Simulation summary

At the r2SCAN+rVV10 level, one NH3 molecule in amorphous As2Se3 (at one cell's bottleneck, centred 2.27 Å from the nearest atom of the undisturbed glass, closest contact H to Se 2.64 Å, at the transition state) (remark: a learned potential made the glass; a lower path may be missing) shows a harmonic wavenumber of the guest with the glass held still (7th highest mode) of 430 cm-1, a harmonic wavenumber of the guest with the glass held still (8th highest mode) of 300 cm-1, a harmonic wavenumber of the guest with the glass held still (9th highest mode) of 210 cm-1, a harmonic wavenumber of the guest with the glass held still (10th highest mode) of 120 cm-1 and a harmonic wavenumber of the guest with the glass held still (11th highest mode) of 120 cm-1. According to r2SCAN+rVV10, one H2O molecule in Y₂Si₂O₇ in non-crystalline form (at one cell's bottleneck, in a ring of 3 Y, 3 Si and 6 O atoms, centred 1.95 Å from the nearest atom of the undisturbed glass, closest contact H to O 1.47 Å, at the transition state) (remark: a learned potential made the glass; for the intact gas, which may also react with the glass; a lower path may be missing) has a harmonic wavenumber of the guest with the glass held still (highest mode) of 3520 cm-1, a harmonic wavenumber of the guest with the glass held still (2nd highest mode) of 2990 cm-1, a harmonic wavenumber of the guest with the glass held still (3rd highest mode) of 1510 cm-1, a harmonic wavenumber of the guest with the glass held still (4th highest mode) of 1000 cm-1, a harmonic wavenumber of the guest with the glass held still (5th highest mode) of 750 cm-1 and a harmonic wavenumber of the guest with the glass held still (6th highest mode) of 610 cm-1. According to r2SCAN+rVV10, one N2 molecule in amorphous GeSe (at one cell's bottleneck, in a ring of 11 Ge and 5 Se atoms, centred 1.8 Å from the nearest atom of the undisturbed glass, closest contact N to Se 2.88 Å, at the transition state) (remark: a learned potential made the glass; the top is approximate, as no saddle converged) has a harmonic wavenumber of the guest with the glass held still (highest mode) of 2450 cm-1, a harmonic wavenumber of the guest with the glass held still (2nd highest mode) of 240 cm-1, a harmonic wavenumber of the guest with the glass held still (3rd highest mode) of 200 cm-1, a harmonic wavenumber of the guest with the glass held still (4th highest mode) of 120 cm-1 and a harmonic wavenumber of the guest with the glass held still (5th highest mode) of 100 cm-1. According to r2SCAN+rVV10, one CO2 molecule in GeSe₂ in non-crystalline form (static structure, most stable location in one simulation box, center-to-nearest-atom distance in undisturbed glass: 3.14 Å, shortest contact: C···Se 3.28 Å) (remark: a learned potential made the glass) has a harmonic wavenumber of the guest with the glass held still (7th highest mode) of 60 cm-1 and a harmonic wavenumber of the guest with the glass held still (8th highest mode) of 40 cm-1. At the r2SCAN+rVV10 level, one N2 molecule in amorphous MgAl2O4 (at one cell's bottleneck, centred 1.59 Å from the nearest atom of the undisturbed glass, closest contact N to Mg 2.17 Å, at the transition state) (remark: a learned potential made the glass; bonds of the glass change; what the saddle joins is unconfirmed; a lower path may be missing; the top is approximate, as no saddle converged) shows a harmonic wavenumber of the guest with the glass held still (highest mode) of 2420 cm-1, a harmonic wavenumber of the guest with the glass held still (2nd highest mode) of 370 cm-1, a harmonic wavenumber of the guest with the glass held still (3rd highest mode) of 340 cm-1, a harmonic wavenumber of the guest with the glass held still (4th highest mode) of 230 cm-1 and a harmonic wavenumber of the guest with the glass held still (5th highest mode) of 150 cm-1. At the r2SCAN+rVV10 level, one Xe atom in TiSi₂O₆ in non-crystalline form (static structure, most stable location in one simulation box, center-to-nearest-atom distance in undisturbed glass: 2.59 Å, shortest contact: Xe···O 2.99 Å) (remark: a learned potential made the glass; bonds of the glass change; counted from a lower form of the glass) shows a harmonic wavenumber of the guest with the glass held still (highest mode) of 120 cm-1, a harmonic wavenumber of the guest with the glass held still (2nd highest mode) of 80 cm-1 and a harmonic wavenumber of the guest with the glass held still (3rd highest mode) of 40 cm-1. According to r2SCAN+rVV10, one N2 molecule in TiO₂ in non-crystalline form (at one cell's bottleneck, in a ring of 7 Ti and 7 O atoms, centred 0.75 Å from the nearest atom of the undisturbed glass, closest contact N to O 2.07 Å, at the transition state) (remark: a learned potential made the glass; bonds of the glass change; a lower path may be missing) has a harmonic wavenumber of the guest with the glass held still (highest mode) of 2320 cm-1, a harmonic wavenumber of the guest with the glass held still (2nd highest mode) of 470 cm-1, a harmonic wavenumber of the guest with the glass held still (3rd highest mode) of 380 cm-1, a harmonic wavenumber of the guest with the glass held still (4th highest mode) of 250 cm-1 and a harmonic wavenumber of the guest with the glass held still (5th highest mode) of 190 cm-1. At the r2SCAN+rVV10 level, one H2O molecule in amorphous Na2Si2O5 (at one cell's bottleneck, in a ring of 1 Na, 6 Si and 7 O atoms, centred 1.18 Å from the nearest atom of the undisturbed glass, closest contact H to O 1.43 Å, at the transition state) (remark: a learned potential made the glass; bonds of the glass change; for the intact gas, which may also react with the glass; one of the path's saddles is unconfirmed, so the barrier may be too low; a lower path may be missing) shows a harmonic wavenumber of the guest with the glass held still (highest mode) of 3750 cm-1, a harmonic wavenumber of the guest with the glass held still (2nd highest mode) of 2320 cm-1, a harmonic wavenumber of the guest with the glass held still (3rd highest mode) of 1650 cm-1, a harmonic wavenumber of the guest with the glass held still (4th highest mode) of 1110 cm-1, a harmonic wavenumber of the guest with the glass held still (5th highest mode) of 790 cm-1 and a harmonic wavenumber of the guest with the glass held still (6th highest mode) of 520 cm-1. According to r2SCAN+rVV10, one triplet O2 molecule in MgSiO₃ in non-crystalline form (at one cell's bottleneck, in a ring of 2 Mg, 4 Si and 6 O atoms, centred 1.97 Å from the nearest atom of the undisturbed glass, closest contact O to O 2.25 Å, at the transition state) (remark: a learned potential made the glass; bonds of the glass change; the search can miss sites where the gas takes an electron or reacts; a lower path may be missing) has a harmonic wavenumber of the guest with the glass held still (highest mode) of 1490 cm-1, a harmonic wavenumber of the guest with the glass held still (2nd highest mode) of 400 cm-1, a harmonic wavenumber of the guest with the glass held still (3rd highest mode) of 310 cm-1, a harmonic wavenumber of the guest with the glass held still (4th highest mode) of 220 cm-1 and a harmonic wavenumber of the guest with the glass held still (5th highest mode) of 150 cm-1. At the r2SCAN+rVV10 level, one N2 molecule in SnO₂ in non-crystalline form (at one cell's bottleneck, in a ring of 6 Sn and 6 O atoms, centred 1.32 Å from the nearest atom of the undisturbed glass, closest contact N to O 2.26 Å, at the transition state) (remark: a learned potential made the glass; bonds of the glass change; for the intact gas, which may also react with the glass; a lower path may be missing) shows a harmonic wavenumber of the guest with the glass held still (highest mode) of 2340 cm-1, a harmonic wavenumber of the guest with the glass held still (2nd highest mode) of 420 cm-1, a harmonic wavenumber of the guest with the glass held still (3rd highest mode) of 390 cm-1, a harmonic wavenumber of the guest with the glass held still (4th highest mode) of 300 cm-1 and a harmonic wavenumber of the guest with the glass held still (5th highest mode) of 260 cm-1.